formula, symmetry, theory, remark, energy of formation [eV per atom]
MgSc2Ru, P4/mmm, MACE-MPA-0 (machine-learned potential), -, -0.39
Rb2Ga2As2O, C2/m, LDA, -, -1.01
In2TeSe, P6_3mc, rev-vdW-DF2, -, -0.38
Ta2RuCo3, R-3m, WC, doubtful: it includes the strain energy of another functional's geometry, -0.21
Ce2GaAl4Si, Amm2, HSE06, -, -0.51
Ta3Tl2S6, R32, r2SCAN, -, -1.11
Sb7PS12, Pm, r²SCAN+D3(BJ), -, -0.33
Mg2Cd3S2Te3, R3m, r2SCAN, -, -0.85
PdPtTe4, Pca2_1, r²SCAN-L, doubtful: it includes the strain energy of another functional's geometry, -0.25
Ti8ZnC4, I4/m, PET-OMAD-S (machine-learned potential), -, -0.68
SrTaO3, I4/mcm, PBEsol, -, -2.94
Ir2Co3Ag, P3m1, PBEsol, -, 0.17